DFT results

We ran r²SCAN+rVV10 on Ga2GeTe [I-42d] and found that its degree of elongation of the equilibrium particle shape is 1.04, its flatness of the crystal's equilibrium form is 1, its fraction of the Wulff shape covered by the predominant {hkl} family is 38 %, its weighted surface energy of the Wulff shape is 0.76 J m-2, its ΔE<sub>f</sub> (5 nm particle) is -0.070 eV per atom and its sphericity Ψ of the equilibrium particle shape is 0.96. We ran r2SCAN on Co-åkermanite (Ca<sub>2</sub>CoSi<sub>2</sub>O<sub>7</sub>) and found that its degree of elongation of the equilibrium particle shape is 1, its flatness of the crystal's equilibrium form is 1.5, its fraction of the Wulff shape covered by the predominant {hkl} family is 61 %, its weighted surface energy of the Wulff shape is 0.99 J m-2 and its ΔE<sub>f</sub> (5 nm particle) is -2.787 eV per atom. When Fe<sub>4</sub>Ga [I4/m] is calculated with r2SCAN, the degree of elongation of the equilibrium particle shape is 1.096, the flatness of the crystal's equilibrium form is 1, the fraction of the Wulff shape covered by the predominant {hkl} family is 32 %, the weighted surface energy of the Wulff shape is 2.06 J m-2, the ΔE<sub>f</sub> (5 nm particle) is 0.160 eV per atom and the sphericity Ψ of the equilibrium particle shape is 0.96. When Fe<sub>3</sub>GaGe<sub>2</sub> [P6/mmm] is calculated with r2SCAN, the degree of elongation of the equilibrium particle shape is 1.03, the flatness of the crystal's equilibrium form is 1, the fraction of the Wulff shape covered by the predominant {hkl} family is 37 %, the weighted surface energy of the Wulff shape is 1.602 J m-2, the ΔE<sub>f</sub> (5 nm particle) is 0.099 eV per atom and the sphericity Ψ of the equilibrium particle shape is 0.96. We ran r2SCAN on BaLaGaO<sub>4</sub> [P2<sub>1</sub>2<sub>1</sub>2<sub>1</sub>] and found that its degree of elongation of the equilibrium particle shape is 1.046, its flatness of the crystal's equilibrium form is 1.04, its fraction of the Wulff shape covered by the predominant {hkl} family is 20 %, its weighted surface energy of the Wulff shape is 1.04 J m-2, its ΔE<sub>f</sub> (5 nm particle) is -2.866 eV per atom and its sphericity Ψ of the equilibrium particle shape is 0.96. When Th2SbN2 [I4/mmm] is calculated with r2SCAN, the degree of elongation of the equilibrium particle shape is 1 and the flatness of the crystal's equilibrium form is 1.077. When HfTi<sub>3</sub>N [Pmn2<sub>1</sub>] is calculated with r2SCAN, the degree of elongation of the equilibrium particle shape is 1.04, the flatness of the crystal's equilibrium form is 1.08, the fraction of the Wulff shape covered by the predominant {hkl} family is 38 %, the weighted surface energy of the Wulff shape is 2.255 J m-2, the ΔE<sub>f</sub> (5 nm particle) is -0.565 eV per atom and the sphericity Ψ of the equilibrium particle shape is 0.95. When BaGeN<sub>2</sub> [Pbca] is calculated with r2SCAN, the degree of elongation of the equilibrium particle shape is 1.06, the flatness of the crystal's equilibrium form is 1.14, the fraction of the Wulff shape covered by the predominant {hkl} family is 27 %, the weighted surface energy of the Wulff shape is 1.05 J m-2, the ΔE<sub>f</sub> (5 nm particle) is -0.493 eV per atom and the sphericity Ψ of the equilibrium particle shape is 0.932. We ran r²SCAN+rVV10 on Sc<sub>9</sub>Tl<sub>3</sub>C<sub>2</sub> [P-3m1] and found that its degree of elongation of the equilibrium particle shape is 1, its flatness of the crystal's equilibrium form is 1.089, its fraction of the Wulff shape covered by the predominant {hkl} family is 35 %, its weighted surface energy of the Wulff shape is 1.61 J m-2, its ΔE<sub>f</sub> (5 nm particle) is -0.386 eV per atom and its sphericity Ψ of the equilibrium particle shape is 0.95. We ran r²SCAN+rVV10 on kesterite-type Cu<sub>2</sub>ZnGeTe<sub>4</sub> and found that its degree of elongation of the equilibrium particle shape is 1.08, its flatness of the crystal's equilibrium form is 1, its fraction of the Wulff shape covered by the predominant {hkl} family is 26 %, its weighted surface energy of the Wulff shape is 0.55 J m-2, its ΔE<sub>f</sub> (5 nm particle) is -0.093 eV per atom and its sphericity Ψ of the equilibrium particle shape is 0.96. We ran r²SCAN+rVV10 on ordered Mg<sub>0.75</sub>Zn<sub>0.25</sub>Se [P-43m] and found that its degree of elongation of the equilibrium particle shape is 1, its flatness of the crystal's equilibrium form is 1, its fraction of the Wulff shape covered by the predominant {hkl} family is 100 %, its weighted surface energy of the Wulff shape is 0.61 J m-2, its ΔE<sub>f</sub> (5 nm particle) is -1.155 eV per atom and its sphericity Ψ of the equilibrium particle shape is 0.905. We ran r2SCAN on MgGa2SiN4 [I-42m] and found that its degree of elongation of the equilibrium particle shape is 1, its flatness of the crystal's equilibrium form is 1.01, its fraction of the Wulff shape covered by the predominant {hkl} family is 62 %, its weighted surface energy of the Wulff shape is 2.18 J m-2, its ΔE<sub>f</sub> (5 nm particle) is -0.785 eV per atom and its sphericity Ψ of the equilibrium particle shape is 0.91. We ran r²SCAN+rVV10 on Na<sub>2</sub>Ti<sub>2</sub>Sb<sub>2</sub>O [I4/mmm] and found that its degree of elongation of the equilibrium particle shape is 1, its flatness of the crystal's equilibrium form is 2.37, its fraction of the Wulff shape covered by the predominant {hkl} family is 50 %, its weighted surface energy of the Wulff shape is 0.61 J m-2, its ΔE<sub>f</sub> (5 nm particle) is -1.151 eV per atom and its sphericity Ψ of the equilibrium particle shape is 0.82. We ran r²SCAN+rVV10 on DyCoSn<sub>2</sub> [P4/nmm] and found that its degree of elongation of the equilibrium particle shape is 1.3, its flatness of the crystal's equilibrium form is 1, its weighted surface energy of the Wulff shape is 1.17 J m-2, its ΔE<sub>f</sub> (5 nm particle) is -0.228 eV per atom and its sphericity Ψ of the equilibrium particle shape is 0.95. When ZrNbN [P4/nmm] is calculated with r2SCAN, the degree of elongation of the equilibrium particle shape is 1, the flatness of the crystal's equilibrium form is 1.05, the fraction of the Wulff shape covered by the predominant {hkl} family is 42 %, the weighted surface energy of the Wulff shape is 1.99 J m-2, the ΔE<sub>f</sub> (5 nm particle) is -1.015 eV per atom and the sphericity Ψ of the equilibrium particle shape is 0.88. When ScSi<sub>3</sub> [Cmcm] is calculated with r2SCAN, the degree of elongation of the equilibrium particle shape is 1.07, the flatness of the crystal's equilibrium form is 1.06, the fraction of the Wulff shape covered by the predominant {hkl} family is 33 %, the weighted surface energy of the Wulff shape is 1.17 J m-2, the ΔE<sub>f</sub> (5 nm particle) is -0.168 eV per atom and the sphericity Ψ of the equilibrium particle shape is 0.95. When LiGe<sub>3</sub>Te<sub>4</sub> [Amm2] is calculated with r²SCAN+rVV10, the degree of elongation of the equilibrium particle shape is 1.21, the flatness of the crystal's equilibrium form is 1.012, the fraction of the Wulff shape covered by the predominant {hkl} family is 24 %, the weighted surface energy of the Wulff shape is 0.38 J m-2, the ΔE<sub>f</sub> (5 nm particle) is -0.146 eV per atom and the sphericity Ψ of the equilibrium particle shape is 0.92. When Ba<sub>3</sub>Nb<sub>2</sub>S<sub>7</sub> [I4/mmm] is calculated with r2SCAN, the degree of elongation of the equilibrium particle shape is 1, the flatness of the crystal's equilibrium form is 1.232, the fraction of the Wulff shape covered by the predominant {hkl} family is 46 %, the weighted surface energy of the Wulff shape is 0.45 J m-2, the ΔE<sub>f</sub> (5 nm particle) is -1.746 eV per atom and the sphericity Ψ of the equilibrium particle shape is 0.87. When Ta<sub>4</sub>BeAl [P4/mcc] is calculated with r²SCAN+rVV10, the degree of elongation of the equilibrium particle shape is 1.03, the flatness of the crystal's equilibrium form is 1, the fraction of the Wulff shape covered by the predominant {hkl} family is 35 %, the weighted surface energy of the Wulff shape is 3.15 J m-2, the ΔE<sub>f</sub> (5 nm particle) is 0.146 eV per atom and the sphericity Ψ of the equilibrium particle shape is 0.98. When Y<sub>2</sub>WO<sub>6</sub> [P2<sub>1</sub>2<sub>1</sub>2<sub>1</sub>] is calculated with r2SCAN, the degree of elongation of the equilibrium particle shape is 1.18, the flatness of the crystal's equilibrium form is 1.02, the fraction of the Wulff shape covered by the predominant {hkl} family is 80 %, the weighted surface energy of the Wulff shape is 0.95 J m-2 and the ΔE<sub>f</sub> (5 nm particle) is -3.192 eV per atom. When Nb<sub>3</sub>P [I-4] is calculated with r2SCAN, the degree of elongation of the equilibrium particle shape is 1.05, the flatness of the crystal's equilibrium form is 1, the fraction of the Wulff shape covered by the predominant {hkl} family is 25 %, the weighted surface energy of the Wulff shape is 2.28 J m-2, the ΔE<sub>f</sub> (5 nm particle) is -0.411 eV per atom and the sphericity Ψ of the equilibrium particle shape is 0.97. We ran r2SCAN on YGaTeO6 [P-31c] and found that its degree of elongation of the equilibrium particle shape is 1.03, its flatness of the crystal's equilibrium form is 1, its fraction of the Wulff shape covered by the predominant {hkl} family is 64 %, its weighted surface energy of the Wulff shape is 1.26 J m-2, its ΔE<sub>f</sub> (5 nm particle) is -2.136 eV per atom and its sphericity Ψ of the equilibrium particle shape is 0.936. When D019 Mn<sub>3</sub>Ga [P6<sub>3</sub>/mmc] is calculated with r2SCAN, the degree of elongation of the equilibrium particle shape is 1.11, the flatness of the crystal's equilibrium form is 1, the fraction of the Wulff shape covered by the predominant {hkl} family is 42 %, the weighted surface energy of the Wulff shape is 1.40 J m-2, the ΔE<sub>f</sub> (5 nm particle) is 0.010 eV per atom and the sphericity Ψ of the equilibrium particle shape is 0.93. When Hf<sub>2</sub>ZnN [Cmcm] is calculated with r2SCAN, the degree of elongation of the equilibrium particle shape is 1.02, the flatness of the crystal's equilibrium form is 1.13, the fraction of the Wulff shape covered by the predominant {hkl} family is 29 %, the weighted surface energy of the Wulff shape is 1.86 J m-2, the ΔE<sub>f</sub> (5 nm particle) is -0.869 eV per atom and the sphericity Ψ of the equilibrium particle shape is 0.93. When Ti<sub>8</sub>C<sub>2</sub>N<sub>3</sub> [C2/m] is calculated with r2SCAN, the degree of elongation of the equilibrium particle shape is 1.03, the flatness of the crystal's equilibrium form is 1.052, the fraction of the Wulff shape covered by the predominant {hkl} family is 59 %, the weighted surface energy of the Wulff shape is 1.99 J m-2, the ΔE<sub>f</sub> (5 nm particle) is -1.112 eV per atom and the sphericity Ψ of the equilibrium particle shape is 0.83. We ran r²SCAN+rVV10 on CsCdBr3 [P63/mmc] and found that its degree of elongation of the equilibrium particle shape is 1.76, its flatness of the crystal's equilibrium form is 1, its fraction of the Wulff shape covered by the predominant {hkl} family is 62 %, its weighted surface energy of the Wulff shape is 0.21 J m-2, its ΔE<sub>f</sub> (5 nm particle) is -1.438 eV per atom and its sphericity Ψ of the equilibrium particle shape is 0.89. We ran r2SCAN on YZrSn [P4/nmm] and found that its degree of elongation of the equilibrium particle shape is 1, its flatness of the crystal's equilibrium form is 1.636, its fraction of the Wulff shape covered by the predominant {hkl} family is 46 %, its weighted surface energy of the Wulff shape is 1.07 J m-2, its ΔE<sub>f</sub> (5 nm particle) is -0.466 eV per atom and its sphericity Ψ of the equilibrium particle shape is 0.87. When Nd<sub>2</sub>MgSnO<sub>6</sub> [P2<sub>1</sub>/c] is calculated with r²SCAN+rVV10, the degree of elongation of the equilibrium particle shape is 1.02, the flatness of the crystal's equilibrium form is 1.034, the fraction of the Wulff shape covered by the predominant {hkl} family is 29 %, the weighted surface energy of the Wulff shape is 1.69 J m-2, the ΔE<sub>f</sub> (5 nm particle) is -2.940 eV per atom and the sphericity Ψ of the equilibrium particle shape is 0.94. When CaHg<sub>2</sub> [P6/mmm] is calculated with r²SCAN+rVV10, the degree of elongation of the equilibrium particle shape is 1, the flatness of the crystal's equilibrium form is 1.268, the weighted surface energy of the Wulff shape is 0.86 J m-2, the ΔE<sub>f</sub> (5 nm particle) is -0.379 eV per atom and the sphericity Ψ of the equilibrium particle shape is 0.95. When Ag<sub>2</sub>CdSnTe<sub>4</sub> [I-42m] is calculated with r²SCAN+rVV10, the degree of elongation of the equilibrium particle shape is 1, the flatness of the crystal's equilibrium form is 1.29, the weighted surface energy of the Wulff shape is 0.39 J m-2, the ΔE<sub>f</sub> (5 nm particle) is -0.118 eV per atom, the sphericity Ψ of the equilibrium particle shape is 0.94 and the A({001})/A<sub>total</sub> from the Wulff construction is 25.1 %. When Sb3AsTe3 [R-3m] is calculated with r²SCAN+D4, the degree of elongation of the equilibrium particle shape is 1, the flatness of the crystal's equilibrium form is 2.63, the fraction of the Wulff shape covered by the predominant {hkl} family is 50 %, the weighted surface energy of the Wulff shape is 0.25 J m-2, the ΔE<sub>f</sub> (5 nm particle) is 0.004 eV per atom and the sphericity Ψ of the equilibrium particle shape is 0.79. When Ti<sub>4</sub>SnSb [I4mm] is calculated with r2SCAN, the degree of elongation of the equilibrium particle shape is 1, the flatness of the crystal's equilibrium form is 1.312, the fraction of the Wulff shape covered by the predominant {hkl} family is 42 %, the weighted surface energy of the Wulff shape is 1.28 J m-2, the ΔE<sub>f</sub> (5 nm particle) is -0.243 eV per atom and the sphericity Ψ of the equilibrium particle shape is 0.90.